GGA-PBE run on rhombohedral SnHf5N8 (space group R-3m), -1% biaxial strain in the (0001) plane finished: lattice strain Δd/d0 of the (0001) planes = 0.809 %
GGA-PBEsol run on hexagonal Na2LiSbO4 (space group P-6m2), -1% biaxial strain in the (0001) plane finished: lattice strain Δd/d0 of the (0001) planes = 0.855 %
rev-vdW-DF2 run on trigonal ScGe2SbTe5 (space group P3m1), +1.5% biaxial strain in the (0001) plane finished: lattice strain Δd/d0 of the (0001) planes = -1.237 %
r²SCAN run on MgCd3Cu2O6 (space group P3m1), +0.8% biaxial strain in the (0001) plane finished: lattice strain Δd/d0 of the (0001) planes = -0.917 %
GGA-PBEsol run on TaNbN2 (space group P-6), -0.5% biaxial strain in the (0001) plane finished: lattice strain Δd/d0 of the (0001) planes = 0.260 %
r²SCAN run on Ca4PdO6 (space group R-3c), -1.2% biaxial strain in the (0001) plane finished: lattice strain Δd/d0 of the (0001) planes = 0.737 %
GGA-PBE run on rhombohedral Au4Zn (space group R-3m), -2.4% biaxial strain in the (0001) plane finished: lattice strain Δd/d0 of the (0001) planes = 2.667 %
GGA-PBEsol run on trigonal Mo3IrCuAl3 (space group P3m1), -1% biaxial strain in the (0001) plane finished: lattice strain Δd/d0 of the (0001) planes = 0.676 %
GGA-PBEsol run on phenacite-type Ge3N4, +2% biaxial strain in the (0001) plane finished: lattice strain Δd/d0 of the (0001) planes = -0.826 %
GGA-PBE run on hexagonal Li6CS (space group P-6m2), +3% biaxial strain in the (0001) plane finished: lattice strain Δd/d0 of the (0001) planes = -0.310 %
GGA-PBEsol run on trigonal RbAu3Se2 (space group P-3m1), +3.6% biaxial strain in the (0001) plane finished: lattice strain Δd/d0 of the (0001) planes = -5.244 %
GGA-PBEsol run on rhombohedral MnZnO3 (space group R32), +1.5% biaxial strain in the (0001) plane finished: lattice strain Δd/d0 of the (0001) planes = -1.433 %